First-principles data

At the DFT (r2SCAN) level, Sc6Si in C2/m shows a volume per atom of 23.2 Å³ per atom.